Within PBEsol, CdPb2Cl6 (P-31m, trigonal) is found to have a ρ of 4.816 g/cc, a ⟨dNN⟩ of 2.690 Å, a lattice parameter a of 7.034 Å, a unit-cell edge length c of 5.951 Å and an average distance from Pb to its 6 nearest neighbors of 2.873 Å.
a CdZn3O4(010) slab (Cm, monoclinic) (film thickness 8.3 Å) was studied in PBEsol, where its VBM depth below vacuum equals 5.93 eV.
Within PBE, a neutral S-on-W antisite defect in a sheet of WSSe (36-atom supercell) (remark: doubtful) is found to have an electron affinity (EA) of 4.98 eV.
Within LDA, Sc3In5BAl3N12 (P31m, trigonal) is found to have a ΔEf of -0.98 eV atom⁻¹.
ZrCo6Ge6 (P6/mmm, hexagonal) was studied in RPBE (remark: doubtful: the average over energy may be far from the value at the Fermi level itself, and can even change the other way), where its average DOS within approximately ±0.4 eV of the Fermi level equals 0.668 states/eV per atom.
Within PBEsol, a Hf2TiMoC4(010) slab (C2/m, monoclinic) (film thickness 6.3 Å) is found to have an average DOS within approximately ±0.2 eV of the Fermi level of 0.404 states/eV per atom.
Within PBE+U+D3(BJ), a Na3Cu2F5(110) slab (I4/mmm, tetragonal) (film thickness 9.5 Å) is found to have an electron affinity (EA) of 3.34 eV.
Within PBE, SnSi3C2Ge2 (P3m1) is found to have a mean atomic volume of 17.4 Å³ per atom.
Within PET-OMat-S (machine-learned potential), Ga2PSb (P3m1, trigonal) is found to have a mean atomic volume of 25.4 Å³ per atom.
a Ga(100) slab (Cmce, orthorhombic) (film thickness 9.1 Å) was studied in PBEsol (remark: doubtful), where its average DOS within approximately ±0.2 eV of the Fermi level equals 0.396 states/eV per atom.
A neutral Se vacancy in a sheet of Al4TeSeS2 (32-atom cell) was studied in HSE06@PBE, where its computed largest energy gap near the Fermi level equals 1.864 eV and its computed energy gap between occupied and unoccupied states equals 1.864 eV.
A two-dimensional structure of 3R-WS2 (R3m, rhombohedral) (2-layer slab) was studied in rev-vdW-DF2, where its energy of cleavage equals 0.38 J/m².
A Sr dopant on a Sc site in Y3ScCu4 (Im-3m, cubic) (1-in-4 replacement) was studied in MACE-MPA-0 (machine-learned potential), where its ΔE_sub equals 0.49 eV.
In the lab, SnSe (Pnma) shows a formation enthalpy of -21.5 kcal/mol (298 K). Within r2SCAN, rock-salt SnSe (Fm-3m) (remark: doubtful: it includes the strain energy of another functional's geometry) is found to have a ΔEf of -0.40 eV atom⁻¹.
Within r2SCAN, a CoWP(001) slab (Pnma, orthorhombic) (film thickness 10.0 Å) is found to have a ⟨dNN⟩ of 2.240 Å, a film thickness (nucleus to nucleus) of 8.788 Å and a shortest nearest-neighbor distance of 2.148 Å.
Experimentally, SiO2 (amorphous) has a mean surface energy of 0.26 J/m² (296 K, total surface energy (enthalpy), heat of solution). Within SCAN, the (100) surface of alpha-cristobalite SiO2 (P41212) (7.5 Å film) (remark: doubtful: it includes the strain energy of another functional's geometry) is found to have a specific surface energy of 0.62 J/m².
Mg3ZnO4 (C2/m, monoclinic) was studied in PBE, where its ΔEf equals -2.37 eV atom⁻¹.
Within PW91, a CdHgS2(100) slab (Pmn2_1, orthorhombic) (film thickness 8.5 Å) is found to have an electron affinity (EA) of 4.57 eV.
an AlAsN2O(010) slab (Cc, monoclinic) (film thickness 11.6 Å) was studied in HSE06@PBE, where its electron affinity (EA) equals 3.66 eV.
Within WC, a neutral vacant C site (next to 3 C) in SiC (Cm, monoclinic) (30-atom supercell) (remark: doubtful) is found to have an average DOS within approximately ±0.4 eV of the Fermi level of 0.181 states/eV per atom.
In experiments on Mg0.5Zn0.5O (alloy), the band gap is 4.5 eV (film). Within HSE06@PBE, a MgZnO2(010) slab (Pmmn, orthorhombic) (film thickness 4.2 Å) is found to have a computed Eg of 3.84 eV.
a ZrGa2-type TiAl2(010) slab (film thickness 12.1 Å) was studied in PBEsol, where its ⟨dNN⟩ equals 2.707 Å, its film thickness (nucleus to nucleus) equals 10.26 Å and its shortest nearest-neighbor distance equals 2.662 Å.
A neutral O interstitial in YPtBi (R3m, rhombohedral) (-1.5% biaxial (111) strain, 24-atom supercell, elemental reference states) was studied in PBEsol, where its formation energy equals -1.57 eV.
The (11-20) surface of B2NP (R3m) (5.8 Å film) was studied in PBEsol (remark: doubtful: it includes the strain energy of another functional's geometry), where its specific surface energy equals 0.22 J/m².